Calculated properties

- heavily doped GaP (F-43m) with 1.56% substitution of P by Se ([Se] = 3.9×10²⁰ cm⁻³), periodic array of neutral dopants, at the undoped r2SCAN lattice, no spin-orbit coupling: LAK on r²SCAN geometries (remark: not checked against measurements) number of conduction-band electrons per donor 1
- hydroxylated monoclinic HfO2(-111), with 2.3 terminal OH and 2.3 bridging OH per nm², reaction O-H* + O-AlMe(OiPr)* → (O)2Al(OiPr)* + CH4 (later ligand exchange; following O-H* + AlMe2(OiPr) → O-AlMe(OiPr)* + CH4; the grafted Al is bonded to one O and one OH of the surface), 1.31 nm² cell: HSE06-D3(BJ)//r²SCAN+rVV10 (remark: not checked against measurements) ΔE_rxn (separated products) 0.94 eV, reaction energy ΔE before by-product desorption, products adsorbed 0.70 eV, ΔE_des of the gaseous product 0.23 eV
- the aqueous cleavage of the Ge-Si bond of GeH(OH)2-SiH3 (a cluster model of SiGe) by water (helped by H3PO4), 3 further explicit waters, etchant at 1 mol/L, direct path with no adduct: ωB97M-V/C-PCM//B3LYP-D4 (remark: this method missed its lab check) Gibbs free energy of association of the separated reactants into the reactant complex at 25 °C 4.9 kJ/mol, free energy of activation for the first step (Ge–O bond formation with Ge–Si bond scission and H transfer) measured from the separated reactants at 25 °C 170.1 kJ/mol, ΔG(INT) relative to isolated reactants (bond cleaved, new group on central atom, T = 25 °C) 162.7 kJ/mol, relative Gibbs energy of TS2 (2 H transfers, 25 °C, separated reactants = 0) 180.3 kJ/mol, Gibbs energy ΔG of the post-reactive complex relative to the reactants at infinite separation (25 °C) -16.4 kJ/mol
- O vacancy with added NH near the interface of monoclinic HfO2(001) on amorphous SiO2, 2.0 Å into the amorphous SiO2 from interface 1: DFT (r2SCAN) (remark: one site in one model; shallow levels aren't counted) favoured charge state with the Fermi level at the valence band edge of monoclinic HfO2 3 e, lowest-energy charge state with EF at the CBM of monoclinic HfO2 0.00 e
- intermediate of the proton-transfer (protolysis) reaction RuCl2(CO)3 + N2H4 → Ru(NH2NH)Cl(CO)3 + HCl in the gas phase, singlet, whose only reacting bonds are the old H-N and the new Ru-N: ωB97X-D3(BJ) relative entropy at 298 K and 1 bar (vs. separated reactants) -191.0 J/(mol K), Cl–H bond length (additional bond between the reactants) 2.05 Å, Cl-H MBO (additional reactant–reactant bond) 0.23, total Hirshfeld charge of the reactant 1 fragment -0.33 e
- the gas-phase reaction Ti(OMe)3(OtBu) → Ti(OMe)3 + OtBu: a collision-limit estimate on ωB97M(2)//PBE0-D3(BJ) (remark: not checked against measurements) log10 of an upper bound on the high-pressure rate constant in s⁻¹ at 200 °C -24.7, log10 of an upper bound on the high-pressure rate constant in s⁻¹ at 300 °C -16.9, log10 of an upper bound on the high-pressure rate constant in s⁻¹ at 400 °C -11.3
- Ta2N (No. 164), suspended 0.65 nm diameter [0001]-oriented nanowire, 12 atoms per repeat, as Ta8N4, 300 K, current along the wire: DFT (r2SCAN) (remark: not checked against measurements; magnetic here, unlike the bulk, perhaps spuriously; another spin state competes; very sensitive to the Fermi level) ballistic Landauer conductance 0.706 G₀, ballistic conductance normalised to cross-sectional area 0.167 ×10¹⁵ S/m², ballistic G/A as a fraction of the bulk value 0.181, relative conductivity σ/σ_bulk (constant-τ approximation, same τ for both) 0.0456, percentage of ballistic conductance carried by majority-spin electrons 99 %
- Mo3Al (Pm-3n), Cr migration by the vacancy mechanism, on Mo's site, paired with a vacancy of Mo: DFT (r2SCAN) (remark: not checked against measurements) impurity–vacancy binding energy (positive if attractive) 0.09 eV
- 2H-phase MoTe2 (P63/mmc) with 4.17% V-for-Mo substitution (dopant concentration 5.4×10²⁰ cm⁻³), bulk layered crystal, periodic array of neutral dopants, at the undoped r2SCAN+rVV10 lattice, no spin-orbit coupling: r²SCAN on r²SCAN+rVV10 geometries (remark: the same calculation in HSE06 missed its lab check) computed change in the gap between the host-like VBM and CBM on doping -0.030 eV
- α-Ga2O3 (R-3c) with Cl on 4.17% of the O sites (2.6×10²¹ cm⁻³), periodic array of neutral dopants, at the undoped r2SCAN lattice, no spin-orbit coupling: LAK on r²SCAN geometries (remark: not checked against measurements) rigid-band Fermi level above the CBM of the pristine host at the same electron density 1.784 eV, electronic density of states at EF from the undoped band structure, rigidly filled with the same number of conduction electrons 3e+21 per eV per cm³
- atomic N/GaSb(110), clean surface, coverage 0.63 per nm²: rev-vdW-DF2//r²SCAN+rVV10 (remark: the same calculation in r2SCAN+rVV10 missed its lab check; a bond of the surface opens) adsorption energy (negative if bound) -3.71 eV, adsorption energy relative to ½ N2 1.45 eV
- attack of aqueous OH⁻, accompanied by N(CH3)4⁺, that breaks the Ge–Ge bond of the Ge cluster model GeH(GeH3)(OH)-GeH3, 3 further explicit waters, etchant at 1 mol/L, its parts already together, associative path: LC-ωPBE-D3(BJ)/SMD//B3LYP-D4 (remark: this method missed its lab check) Gibbs free energy of association of the separated reactants into the reactant complex at 25 °C 7.6 kJ/mol, Gibbs free energy difference ΔG at 25 °C of transition state 1 (Ge-O formation accompanied by H transfer) with respect to the sum of the isolated reactants 33.0 kJ/mol, Gibbs free energy of the first intermediate (adduct) relative to the separated reactants at 25 °C 24.7 kJ/mol, G(INT2) − G(separated reactants) at 25 °C (bond broken, new group on the center) 57.8 kJ/mol, ΔG‡ for H transfer via TS3 measured from the separated reactants at 25 °C 73.9 kJ/mol, Gibbs energy ΔG of the post-reactive complex relative to the reactants at infinite separation (25 °C) 1.0 kJ/mol
- C2H5 adsorbed on Rh(111) precovered with 6.0 Cl per nm², 1.01 nm² cell: rev-vdW-DF2 net Bader charge of the adsorbate -0.03 e, work function change upon adsorption, ΔΦ -0.12 eV, top harmonic vibrational frequency of the adsorbed species 3051 cm-1
- β-Si3N4(0001) (F: 6.0 nm⁻², NH: 6.0 nm⁻²), etch step (*N)SiF3 + HF(g) + NH3(g) → *NH + NH3(g) + SiF4(g) (HF breaking the last Si-N back bond, with NH3 as the proton's relay; once the site has reacted with 2 HF), 1.50 nm² cell: r²SCAN+rVV10 post-reaction outward dipole of the simulation cell minus that of the pre-reaction surface (any gas-phase product excluded) 0.26 e Å
- N at the symmetric Σ9 (114)[1-10] tilt GB in W (bcc), interstitial, 1.17 solute atoms per nm²: r²SCAN + Landauer transport (remark: this method missed its lab check on pure metals' clean boundaries; may not be converged) added area-specific resistance vs. the undoped boundary 0.030 fΩ m², RA product 1.35 fΩ m², mean reflection coefficient for electrons 54.1 %, Landauer conductance per unit area 0.3999 ×10¹⁵ S/m²
- TiN(111) slab capped by a complete layer of NH in place of the next N plane, Al atom (bonded to 3 C, and to N of the surface) of intact adsorbed AlEt3, coverage 1.08 per nm²: r²SCAN on r²SCAN+rVV10 geometries (remark: an idealized termination; the hole is probably overscreened in this small cell) Al Bader charge (core-hole state, incl. hole charge) 2.31 e, ΔN_Bader of the adsorbate (core-hole state minus ground state, overestimates charge transfer) 0.38